Computed values

With r2SCAN+rVV10, we obtain for a 2D form of Sb2 Se2 Te1 [R3m] (1 layer) (remark: doubtful) a VBM depth below vacuum of 5.6 eV.
With r²SCAN, we obtain for NaLiI6O16 [P-4] (remark: doubtful: the cell and its end members may not have kept one structure) an energy relative to the composition-weighted average of NaI3O8 and LiI3O8 in their P-4 forms of 5.283 meV/atom.
With r²SCAN, we obtain for the (110) surface of zinc-blende SiGe [F-43m] (15.7 Å film, hydrogen-capped) a surface formation energy with respect to the bulk and H2 molecules of 0.231 J m-2.
Calculations on the (110) surface of manganese silicide (Mn3Si) [Fm-3m] (7.9 Å film) with GGA-PBEsol (remark: doubtful) yield a net magnetic moment μ of 0.9 Bohr magnetons per atom.
With r2SCAN+rVV10, we obtain for neutral antisite S on the Se sublattice in Hf1 S2 Se2 Zr1 [P-3m1] (24-atom cell, from the pure elements) (remark: doubtful: it includes the strain energy of another functional's geometry) an E_form of -0.5 eV.
With PET-OMat-S (machine-learned potential), we obtain for ordered Sn0.125Si0.375Ge0.5 [P-43m] a compression modulus of 63 GPa.
With GGA-PBEsol, we obtain for platinum nickel germanide (PtNiGe2) [P2_1/m] an average volume per atom of 15 Å3/atom.
Calculations on the (001) surface of scheelite-type NaO4I [I41/a] (11.7 Å film) with r²SCAN yield a CBM depth below vacuum of 5.9 eV.